First-principles data

With HSE, we obtain for a Si vacancy with added 3 H near the interface of pseudomorphic Si0.75Ge0.25 on Si(001) (3.4 Å deep in Si0.75Ge0.25, measured from interface 1) (remark: one site in one model; not checked against measurements) a binding energy (positive if bound) relative to 3 separate atoms of interstitial H 8.3 Å into the Si0.75Ge0.25 (Fermi level at mid-gap of Si0.75Ge0.25) of 6.50 eV and a binding energy (positive if bound) relative to 3 separate atoms of interstitial H 8.3 Å into the Si0.75Ge0.25 (Fermi level at the CBM of Si0.75Ge0.25) of 4.51 eV.